Simulation summary

With vdW-DF-cx, we obtain for the (100) surface of SiSn in Imm2 (8.4 Å film, hydrogen-capped) an E_vac − E_CBM of 3.55 eV.